[SevenNet-l3i5 (machine-learned potential)] vacancy-ordered double perovskite K2TiCl6 [Fm-3m], (111) surface, 22.5 Å film: surface energy = 0.04 J/m2
[BEEF-vdW] TaNb₆Ru₇ [#12], (100) face, 9.2 Å film (remark: doubtful: it includes the strain energy of another functional's geometry): surface energy = 2.65 J/m2
[hybrid DFT (HSE06)] Fr₂VOF₅ [#107], (100) face, 9.5 Å film: surface energy = 0.12 J/m2
[EAM (force field)] Ti4WCo3 [P4/mmm], (110) surface, 8.5 Å film: surface energy = 1.77 J/m2